DFT results

[DFT-LDA] CuZr2Sb3 (P-4m2), Sn substituting for Sb (8-fold site), 1 in 12: density of electronic states g(E) within roughly 0.4 eV on either side of the Fermi level = 0.561 states/eV per atom
[OFR2] Ti2AlN (P63/mmc), Si substituting for Al, 12.5% Si: density of electronic states g(E) within roughly 0.4 eV on either side of the Fermi level = 0.433 states/eV per atom
[SOGGA] Zr4Zn2In5 (P2/m), Hg substituting for Zn, 25% Hg: density of electronic states g(E) within roughly 0.4 eV on either side of the Fermi level = 0.506 states/eV per atom
[DFT-LDA] tetragonal Al5 Ru1 W2 (P4/mmm, tetragonal), Ge substituting for Al (Ge_Al) (next to 8 Al and 4 W), sublattice concentration 1/20: density of electronic states g(E) within roughly 0.4 eV on either side of the Fermi level = 0.638 states/eV per atom
[DFT (r2SCAN)] L12 FePt3, Mg substituting for Fe (Mg_Fe), sublattice concentration 1/8 (remark: not the ground state): density of electronic states g(E) within roughly 0.4 eV on either side of the Fermi level = 0.724 states/eV per atom, spin polarization near the Fermi level = -21.11 %, net μ_spin per cell = 33.16 μB, highest spin moment of any atom = 3.583 μB
[hybrid DFT (HSE06)] hexagonal As3 Mg1 Rh6 Si1 (P-6m2, hexagonal), Cd substituting for Mg (Cd_Mg), Cd doping level: 16.7%: density of electronic states g(E) within roughly 0.4 eV on either side of the Fermi level = 0.318 states/eV per atom
[DFT (r2SCAN)] Hf4Se7Te (P3m1): density of electronic states g(E) within roughly 0.4 eV on either side of the Fermi level = 0.153 states/eV per atom
[DFT-LDA] tetragonal Al3 Ni1 Rh1 Ru1 (P4mm, tetragonal), Cd substituting for Al (Cd_Al) (next to 6 Al, 4 Ni and 4 Ru), sublattice concentration 1/12: density of electronic states g(E) within roughly 0.4 eV on either side of the Fermi level = 0.365 states/eV per atom
[hybrid DFT (HSE06)] Cu2PSe4 (I-42m): density of electronic states g(E) within roughly 0.4 eV on either side of the Fermi level = 0.567 states/eV per atom
[hybrid DFT (HSE06)] monoclinic Ba5 Mg2 Sr5 (C2/m, monoclinic), neutral vacant Mg site (Va_Mg), simulation box of 36 atoms: density of electronic states g(E) within roughly 0.4 eV on either side of the Fermi level = 1.176 states/eV per atom
[optB88-vdW] orthorhombic Ca1 Ir1 Mg4 (Pmma, orthorhombic): density of electronic states g(E) within roughly 0.4 eV on either side of the Fermi level = 0.497 states/eV per atom
[WC] Mn3Si (Fm-3m), Ir substituting for Mn (next to 8 Mn), 16.7% Ir: density of electronic states g(E) within roughly 0.4 eV on either side of the Fermi level = 0.802 states/eV per atom, spin polarization near the Fermi level = -2.75 %, net μ_spin per cell = 7.535 μB, highest spin moment of any atom = 1.821 μB
[N12] tetragonal In2 Ni3 Pd1 Zr2 (P-4m2, tetragonal), Hf substituting for Zr (Hf_Zr), sublattice concentration 1/8: density of electronic states g(E) within roughly 0.4 eV on either side of the Fermi level = 0.701 states/eV per atom
[HISS] orthorhombic Al3 Fe2 Ni3 (Amm2, orthorhombic): density of electronic states g(E) within roughly 0.4 eV on either side of the Fermi level = 0.187 states/eV per atom, spin polarization near the Fermi level = 21.17 %, highest spin moment of any atom = 3.376 μB
[r2SCAN-L] NbRhCu4 (F-43m), Mo substituting for Nb, 1 in 4: density of electronic states g(E) within roughly 0.4 eV on either side of the Fermi level = 0.503 states/eV per atom
[hybrid DFT (HSE06)] trigonal Nb6 S8 Sn1 (P-3, trigonal), neutral vacant S site (Va_S) (6-fold site), simulation box of 30 atoms (remark: doubtful): density of electronic states g(E) within roughly 0.4 eV on either side of the Fermi level = 0.180 states/eV per atom
[r2SCAN+rVV10] tetragonal In2 Pd1 Sn4 Sr2 (I4/mmm, tetragonal): density of electronic states g(E) within roughly 0.4 eV on either side of the Fermi level = 0.460 states/eV per atom
[SOGGA] trigonal Ag2 Co1 Cu1 (P3m1, trigonal), Cd substituting for Cu (Cd_Cu) (next to 3 Ag, 3 Co and 6 Cu), Cd doping level: 8.33% (remark: doubtful: the cells may differ in a second way, such as a distortion that only some of them made, so their differences needn't come from the stated change): density of electronic states g(E) within roughly 0.4 eV on either side of the Fermi level = 0.633 states/eV per atom, spin polarization near the Fermi level = -49.12 %, net μ_spin per cell = 21.21 μB
[HISS] orthorhombic V13 W3 (Amm2, orthorhombic), Mo substituting for W (Mo_W) (next to 12 V and 2 W), sublattice concentration 1/6: density of electronic states g(E) within roughly 0.4 eV on either side of the Fermi level = 1.056 states/eV per atom
[hybrid DFT (HSE06)] tetragonal C1 N4 Ti5 (I4/mmm, tetragonal): density of electronic states g(E) within roughly 0.4 eV on either side of the Fermi level = 0.315 states/eV per atom
[HSEsol] hexagonal Cu1 Pt3 Y2 (P63/mmc, hexagonal): density of electronic states g(E) within roughly 0.4 eV on either side of the Fermi level = 0.303 states/eV per atom
[DFT (r2SCAN)] hexagonal Au2 Nb1 (P6/mmm, hexagonal), Re substituting for Au (Re_Au), Re doping level: 8.33%: density of electronic states g(E) within roughly 0.4 eV on either side of the Fermi level = 0.515 states/eV per atom
[r2SCAN+rVV10+SOC] 4H-Ag (P63/mmc, hexagonal), substitutional Ni (Ni_Ag) (site 1 of 2), sublattice concentration 1/36: density of electronic states g(E) within roughly 0.4 eV on either side of the Fermi level = 0.295 states/eV per atom
[DFT (r2SCAN)] Ca2Pd3AgAs4 (P-4m2), Mg substituting for Ag, 1 in 4: density of electronic states g(E) within roughly 0.4 eV on either side of the Fermi level = 0.338 states/eV per atom
[DFT (r2SCAN)] cubic Laves phase PuRu2, neutral Ru antisite on the Pu site (Ru_Pu), simulation box of 24 atoms (remark: doubtful): density of electronic states g(E) within roughly 0.4 eV on either side of the Fermi level = 1.396 states/eV per atom, spin polarization near the Fermi level = 51.82 %, net μ_spin per cell = 22.67 μB, highest spin moment of any atom = 4.916 μB
[HSE12s] tetragonal Mn3 Nb2 Ta1 (P4/mmm, tetragonal), neutral interstitial H (H_i), simulation box of 24 atoms: density of electronic states g(E) within roughly 0.4 eV on either side of the Fermi level = 0.258 states/eV per atom
[hybrid DFT (HSE06)] Mo1 Pt1 Se6 V1, neutral vacant Se site (Va_Se) (next to 2 Mo and 1 Pt) in a sheet, simulation box of 27 atoms: density of electronic states g(E) within roughly 0.4 eV on either side of the Fermi level = 0.285 states/eV per atom
[GAM] orthorhombic Au4 Ba2 Sb1 Sn3 (C222, orthorhombic), Ag substituting for Au (Ag_Au) (site 1 of 3), sublattice concentration 1/12: density of electronic states g(E) within roughly 0.4 eV on either side of the Fermi level = 0.468 states/eV per atom
[HSE12s] orthorhombic C4 Mo1 Si3 (Pmm2, orthorhombic), neutral vacant Si site (Va_Si) (site 2 of 2), simulation box of 32 atoms: density of electronic states g(E) within roughly 0.4 eV on either side of the Fermi level = 0.289 states/eV per atom
[DFT (PBEsol)] cubic Nb1 Ti1 Zn4 (F-43m, cubic), Ga substituting for Zn (Ga_Zn), sublattice concentration 1/16: density of electronic states g(E) within roughly 0.4 eV on either side of the Fermi level = 0.919 states/eV per atom
[rVV10] trigonal Pt4 Se10 Ti1 (P-3m1, trigonal), Al substituting for Pt (Al_Pt) (site 1 of 2), sublattice concentration 1/12: density of electronic states g(E) within roughly 0.4 eV on either side of the Fermi level = 0.305 states/eV per atom
[DFT-LDA] tetragonal Cr1 Mn1 V2 (P4/mmm, tetragonal), Mo substituting for Mn (Mo_Mn), sublattice concentration 1/8: density of electronic states g(E) within roughly 0.4 eV on either side of the Fermi level = 0.693 states/eV per atom